## Ca2SF2 (space group I4/mmm)
AFQMC results
cohesive energy: 5.096 eV per atom

## Al3BP3As (space group Pmm2, No. 25)
AFQMC results
cohesive energy: 4.272 eV per atom

## wurtzite GaN (space group P63mc)
AFQMC results
cohesive energy: 4.604 eV per atom
lab value: cohesive energy 205.6 kcal/mol (atomization energy per formula unit)

## AlGeP (space group Cm, No. 8)
AFQMC results
cohesive energy: 4.170 eV per atom

## MgZnSeTe (space group R3m, No. 160)
AFQMC results
cohesive energy: 3.010 eV per atom

## SrCaNCl (space group R3m)
AFQMC results
cohesive energy: 4.114 eV per atom

## MgSnN2 (space group I-42d, No. 122)
AFQMC results
cohesive energy: 4.172 eV per atom

## MgTe (space group Fm-3m)
AFQMC results
cohesive energy: 2.989 eV per atom
lab value: MgTe (phase not stated): cohesive energy 132 kcal/mol (four-coordinate structure)

## CaSiN2 (space group I-42d, No. 122)
AFQMC results
cohesive energy: 5.471 eV per atom

## BSF (space group Amm2, No. 38)
AFQMC results
cohesive energy: 4.816 eV per atom

## KClF2 (space group R-3m, No. 166)
AFQMC results
cohesive energy: 2.710 eV per atom

## Cu3As (space group Pm-3m, No. 221)
AFQMC results
cohesive energy: 3.029 eV per atom